Calculated properties

crystal & symmetry & case & theory & result & expt. \\
\hline
AuLiTe & P6$_{3}$mc & - & PET-MAD-S 1.6 (machine-learned potential) & softest optical mode frequency at q = 0 (negative if unstable) 27.47 1/cm & - \\
Ti4GeC2S & P-6m2 & - & rev-vdW-DF2 & ΔH$_{f}$ -1.16 eV atom⁻¹ & - \\
Cd3In3P3SeS2 & Cm & - & HISS & orientationally averaged effective hole mass (harmonic average) 0.242 m_0; Hill-averaged shear modulus G$_{H}$ 28.86 GPa; Young's modulus (Voigt–Reuss–Hill average) 75.87 GPa; Γ-point frequency of the computational cell's topmost phonon branch 364.6 1/cm; enthalpy of mixing ΔH$_{mix}$ from the R3m end members CdInPS and CdInPSe 0.066 meV atom⁻¹; ν$_{VRH}$ 0.315 & - \\
Cs4Sn3PbSb4 & P3m1 & -1.6% biaxial strain in the (10-10) plane & GGA-PBEsol & atomic volume 39.6 Å3/atom & - \\
NiPd$_{5}$ & P4/mmm & - & GGA-PBEsol & lattice parameter along the a axis 2.721 Å; c-axis lattice parameter 11.29 Å; density 11.74 g/cc; ⟨d$_{NN}$⟩ 2.642 Å & - \\
orthorhombic tridymite (O$_{2}$Si) & C222$_{1}$ & -2% axial strain in the [001] direction & DFT-LDA & calculated energy gap 5.53 eV & unstrained O2Si (hexagonal, P3121): band gap 8.9 eV (direct) \\
antifluorite Na$_{2}$O & - & - & HSE06@PBE & calculated energy gap 3.51 eV & - \\
InNZr$_{2}$ & R3m & - & GGA-PBEsol & Debye temperature from elastic constants 430.5 K & - \\